hybrid DFT (HSE06) run on diamond-cubic Ge (Fd-3m), S on Ge's site next to Sb on Ge's site, at the measured lattice, charge +1, C3v symmetry finished: average distance between the defect S and its 3 neighbouring Ge atoms in a supercell of 64 lattice sites sampled at a single k-point = 2.387 Å